Simulation summary

Compound  Case  Method  Remark  Stiffness matrix element C11 [GPa]  Stiffness matrix element C22 [GPa]  Stiffness matrix element C33 [GPa]  Stiffness matrix element C23 [GPa]  Stiffness matrix element C13 [GPa]  Stiffness matrix element C12 [GPa]
polar orthorhombic Hf0.5Zr0.5O2 (space group Pca2_1) with 12.5% of the cations replaced by Sc and 12.5% by Ta  fully relaxed (zero stress), one Hf12Zr12Sc4Ta4O64 SQS realization, single ferroelectric domain, Voigt axes 1 ∥ long lattice vector and 3 ∥ P counted from fluorite  r²SCAN  not checked against measurements  339  391  385  124  92  127
Al,Ga-codoped polar orthorhombic (Pca2_1) ZrO2 with Al on 3.12% and Ga on 3.12% of the cation sites and compensating vacancies on 1.56% of the O sites  fully relaxed (zero stress), one Zr30AlGaO63 SQS realization, single ferroelectric domain, Voigt axes 1 ∥ long lattice vector and 3 ∥ P counted from fluorite  r²SCAN  not checked against measurements  301  374  387  129  93  118